Compound & Space group & Case & Theory & Remark & Result \\
\hline
Mo$_{15}$S$_{19}$ & P6$_{3}$/m, #176 & - & r2SCAN meta-GGA & the magnetic order is undecided & net magnetic moment μ 0.0 μ_B/atom \\
Ruddlesden-Popper Hf$_{2}$O$_{7}$Sr$_{3}$ & Cmc2$_{1}$, #36 & (1 0 0) face & r2SCAN meta-GGA & - & valence band maximum below the vacuum level 4.3 eV \\
zincblende BePo & F-43m, #216 & - & r2SCAN meta-GGA & - & shear elastic modulus 35 GPa; Young's modulus E 85 GPa \\
Au$_{6}$Bi$_{2}$Ca & P3m1, #156 & - & r2SCAN meta-GGA & - & net magnetic moment μ 0.0 μ_B/atom \\